Simulation summary

compound, symmetry, method, remark, ΔEf [eV/atom]
211 MAX phase Zr2AlC, -, DFT-PBEsol, -, -0.7
RbPdO6Br, "P312, no. 149", DFT-r2SCAN, -, -0.3
ordered Ba0.5Sr0.5SnSe2, "P2/m, no. 10", DFT-PBEsol, -, -1.2
Ti6WO12, "R-3, no. 148", DFT (LDA), doubtful: it includes the strain energy of another functional's geometry, -3.3